single-layer α-In<sub>2</sub>Se<sub>3</sub>-structured In<sub>2</sub>SSe<sub>2</sub> with atomic planes S/In/Se/In/Se from the bottom up, relaxed from a polar start, fourfold metal below and sixfold above | r²SCAN+rVV10 (remark: another form is lower than the polar one) | a 3.972 Å
initially clean Si(100)-p(2×2) buckled-dimer surface with F at a coverage of 13.5 × 10¹⁴ cm⁻², one impact of a neutral 25 eV Ar atom, incident along the normal, aimed at a point 0.1 Å from the highest atom, which is F, on a line that passes 0.10 Å from F 1.0 Å above the top and 1.01 Å from Si 0.2 Å below the top, slab at 0 K, depths below the host's highest atom, negative above it | r²SCAN molecular dynamics (remark: one trajectory, not a mean) | projectile KE after 97.8 fs 0.51 eV | projectile KE after 176.2 fs 0.36 eV | projectile KE after 251.2 fs 0.77 eV | projectile KE after 281.2 fs 0.87 eV | projectile KE after 341.2 fs 0.86 eV
I/InP(110) with 12.2 I atoms nm⁻² adsorbed on the originally clean surface, 1.47 nm² cell | r²SCAN+rVV10 (remark: a lower structure may exist; a rebuilt layer, which a real surface needn't reach) | mean Bader atomic charge q<sub>B</sub> of added I bonded to 2 neighboring In, one or more of them over 0.6 Å higher than the I -0.42 e | average bond distance r(I–In) for added I located more than 0.6 Å below the topmost of its 2 bonded In 2.927 Å
monoclinic HfO2 (P21/c), Si on Hf's site next to Sr on Hf's site, charge -1, spin 1/2, about C1 symmetry, nucleus: Hf with 7 O at 1.99 to 2.27 Å, 2.16 Å from the atom with the most spin | PBEsol on HSE06 geometries (remark: this charge is never the stable one; the isotropic part lacks core polarization) | isotropic hyperfine coupling constant of ¹⁷⁷Hf -14.2 MHz | ¹⁷⁷Hf anisotropic hyperfine parameter b (A∥ = a + 2b) -0.54 MHz
gas-phase dissociation Mo(vtms)(CO)5 → Mo(vtms)(CO)4 + CO, vtms: vinyltrimethylsilane | PBE0-D3(BJ)//ωB97X-D3(BJ) (remark: not checked against measurements; a structure keeps a stray imaginary mode) | dissociation energy at 0 K 1.32 eV
P21/c HfO<sub>2</sub> with C substituting on 1.56% of anion sites, charge-balanced by O vacancies at 1.56% site concentration, stress-free, Hf32CO62 cell | r²SCAN+rVV10 (remark: not checked against measurements) | energy relative to the polar orthorhombic Pca2_1 phase -56.6 meV per formula unit
Al(hfac)(CH3)2 adsorbed on Al/Cu-terminated θ-CuAl2(101), hfac: hexafluoroacetylacetonate | detailed balance with unit sticking on rev-vdW-DF2 (remark: this method missed its lab check on binding energies; some starts fell apart, so it may be short-lived) | log₁₀ of the desorption rate coefficient in s⁻¹ at 200 °C 1.8 | log₁₀ of the desorption rate coefficient in s⁻¹ at 300 °C 4.9 | log₁₀ of the desorption rate coefficient in s⁻¹ at 400 °C 7.2
cobalt monoaluminide (CoAl) (Pm-3m, #221), in tension along [100], other stresses relaxed | r2SCAN (remark: run without spin, though a magnetic state lies lower at the highest stress; past the first instability in r2SCAN) | tensile Cauchy stress σ at a strain of 42.5% 39.5 GPa | tensile Cauchy stress σ at a strain of 45% 41.7 GPa | tensile Cauchy stress σ at a strain of 47.5% 43.4 GPa | tensile Cauchy stress σ at a strain of 50% 45.0 GPa | tensile Cauchy stress σ at a strain of 52.5% 46.3 GPa | tensile Cauchy stress σ at a strain of 55% 47.2 GPa